GB diffusion of Al in the Σ5 (210)[001] symmetric tilt GB of fcc Cu / r2SCAN (remark: this method missed its lab check) / migration barrier of the pair of substitutional Al and a vacancy on Cu sites (along [001]): 0.52 eV / migration barrier of the pair of substitutional Al and a vacancy on Cu sites (along [1-20]): 0.52 eV / migration barrier of the Al interstitial or interstitialcy (along [001]): 0.75 eV / migration barrier of the Al interstitial or interstitialcy (along [1-20]): 0.96 eV